First-principles data

Task: estimate the DD-r2SCAN result for Ga<sub>i</sub> in β-Ga<sub>2</sub>O<sub>3</sub> (net spin 0 μB at charge +3 and 1 μB at charge +2) (remark: one charge is never the lowest (negative U); from an extrapolated curve; such barriers missed their lab check, and real ones can be far lower).
Answer: classical electron capture barrier at charge +3 from the configuration coordinate diagram 0.02 eV and Marcus barrier for conduction-band electron capture by the +3 charge state 0.03 eV

Q: What does LDA give for wurtzite GaN doped with 33.3% La on the cation sites ((0001) film at +3% biaxial strain, one quasi-random Ga32La16N48 cell) (remark: the same calculation in r2SCAN+rVV10 missed its lab check)?
A: The high-frequency dielectric constant perpendicular to the c axis is 7.62 and the optical dielectric constant along the c-axis is 7.40.

Q: What does HSE06-D3//r2SCAN+rVV10 give for HfCl<sub>4</sub> on the (111) face of fluorinated bixbyite In<sub>2</sub>O<sub>3</sub> with 10.1 F/nm² (coverage 0.56 per nm², intact) (remark: not checked against measurements; one of several forms of this termination; a bond of the surface opens)?
A: The E<sub>ad</sub> (negative values indicate attraction to the surface) is -2.65 eV.

Q: What does r2SCAN-D4//ωB97X-D3(BJ) give for the reaction BF(NH<sub>2</sub>)<sub>2</sub>(g) + e⁻ → BF(NH<sub>2</sub>)(g) + NH<sub>2</sub>⁻(g) (remark: not checked against measurements)?
A: The 0 K thermochemical limit for the reaction is 4.71 eV.

Q: What does HSE06 on r2SCAN+rVV10 geometries give for germanium-doped Hf<sub>0.5</sub>Zr<sub>0.5</sub>O<sub>2</sub>, antipolar orthorhombic phase (Pbca), dopant concentration 6.25% of cation sites (clamped to the polar phase's (001) plane at 0% biaxial strain, in its own lowest orientation, one quasi-random Hf15Zr15Ge2O64 cell) (remark: not checked against measurements)?
A: The total energy difference with respect to the Pca2_1 ferroelectric film is 29.7 meV per formula unit.

Task: estimate the r2SCAN+rVV10 result for P42/nmc ZrO<sub>2</sub> containing 6.25 cation% La, 3.12 cation% Ce and compensating vacancies on 1.56% of O sites (stress-free, one quasi-random Zr29La2CeO63 cell) (remark: not checked against measurements).
Answer: calculated band gap (counting any defect levels) 2.48 eV

Q: What does HSE06 at r2SCAN's lattice give for the S<sub>Si</sub>–H<sub>i</sub> pair in diamond cubic Si (charge +1, C3v symmetry, local vibrational mode: the 2nd highest of 2, a bend or wag of H across its bond to Si, 2-fold degenerate)?
A: The ω<sub>harm</sub> (64-site cell, 1 k-point) is 835 cm⁻¹.

Q: What does r2SCAN+rVV10 give for the reaction O-H* + AlMe2(OiPr) → O-AlMe2* + iPrOH (first ligand exchange) on α-cristobalite SiO<sub>2</sub>(101) with a single-silanol density of 4.9 nm⁻² (1.63 nm² cell)?
A: The saddle-point distance R(H···O) of the bond formed in the reaction is 1.13 Å, the saddle-point distance R(Al···O) of the bond formed in the reaction is 1.86 Å, the TS bond length of the scissile O-H bond is 1.32 Å, the TS bond length of the scissile Al-O bond is 1.89 Å and the lower limit of the transition-state imaginary vibrational frequency is 342 cm⁻¹.

Task: estimate the r2SCAN+rVV10 result for the reaction AsH3 → AsH2* + H* (with the H going to the surface's N, opening one of the surface's Si-N bonds) on NH<sub>2</sub>/NH-terminated amorphous Si<sub>3</sub>N<sub>4</sub> (4.3 NH<sub>2</sub>/nm², 4.3 NH/nm²) (1.16 nm² cell) (remark: this method missed its lab check on barriers; its edge-sharing tetrahedra may be unusually reactive; one patch of a glass that a learned potential made; the slab has a lower form).
Answer: E<sub>TS</sub> − E<sub>IS</sub>, with the adsorbed state as initial state (IS) 1.08 eV and transition-state energy relative to the separated reactants 0.69 eV

Q: What does LAK on r2SCAN geometries give for an O atom (bonded to 1 In, 2 Ga and 1 Zn; 2.73 Å from the defect) at an O vacancy (charge 0; the missing O was bonded to 1 In and 2 Ga; nearest metals Ga at 1.5 Å, Ga at 1.5 Å, In at 2.3 Å, Ga at 2.7 Å and Ga at 3.5 Å) in a-InGaZnO (In:Ga:Zn = 2:3:1) (remark: such values missed their lab check; a learned potential made the glass; the sign means little, as η is near 1)?
A: The ¹⁷O quadrupolar coupling constant C_Q is -3.07 MHz.

Q: What does r2SCAN+rVV10 give for one Au atom on free-standing pristine monolayer GaS (remark: not checked against measurements)?
A: The through-sheet diffusion barrier from the deepest site is 1.66 eV.

Q: What does ωB97M-V/SMD//B3LYP-D4 with no outer waters give for aqueous [Ir(NH3)(OH)(H2O)4]²⁺ (octahedral, singlet)?
A: The iridium–ammonia Wiberg bond order is 0.53, the bond order between iridium and coordinated OH⁻ from Wiberg analysis is 0.58, the smallest Ir–O(water) Wiberg bond index (WBI) is 0.28 and the highest Wiberg bond index (WBI) between Ir and a coordinated water molecule is 0.38.